Calculated properties

1. Rb2KAg3Sb2 (space group R-3m), (10-10)-plane biaxial strain: +1%: r²SCAN CBM effective mass 0.35 m_0
2. CaLuSi2 (space group Amm2): PET-OMat-S (machine-learned potential) lowest zone-center optical phonon frequency (negative if imaginary) 135.6 cm⁻¹
3. LaAlSiO (space group P63mc): PET-OMat-S+D3(BJ) (machine-learned potential) atomic volume 19.3 A^3/atom
4. Na2UF8 (space group I4/mmm), +3.6% biaxial strain in the (001) plane, other dimensions held: HSE (remark: doubtful) harmonic average of the effective mass of holes over crystal directions 5.134 m_0
5. Sc4CSeS2 (space group Cmme): r²SCAN+D3(BJ)-ATM atomic volume 17.1 A^3/atom
6. NpMn2 (space group Fd-3m): PET-OMat-S (machine-learned potential) heat of formation 0.09 eV/atom
7. In2Ga2B4AsP7 (space group P1), ordered P1 structure with 32% unlike-atom pairs: HSE unit-cell parameter a 6.190 Å, lattice parameter b 7.111 Å, cell parameter along the c axis 7.342 Å, ρ_calc 4.365 g/cm³, mean NN distance 2.102 Å
8. MgHg2ZnSe4 (space group R3m): GGA-PBEsol heat of formation -0.54 eV/atom
9. Pd5Zn (space group P4/mmm): PET-OMAD-S (machine-learned potential) G_Hill 50.12 GPa, Young's modulus (Voigt–Reuss–Hill average) 137.8 GPa, stiffness matrix element C11 250.2 GPa, stiffness matrix element C12 122.6 GPa, stiffness matrix element C13 171.1 GPa, stiffness matrix element C33 216.2 GPa
10. TiVIr6 (space group P-6m2), under 20 GPa: r²SCAN+D3(BJ) electronic DOS in a window of about ±0.2 eV centered on the Fermi energy 0.475 states/eV per atom
11. Cu2HgSiS4 (space group I-42m), under 8 GPa: HSE volume change -8.444 %
12. La6AgAuO12 (space group C2/m), -3% biaxial strain in the (001) plane: HSE (remark: doubtful: two programs disagree under PBEsol) elastic strain energy 24.34 meV/atom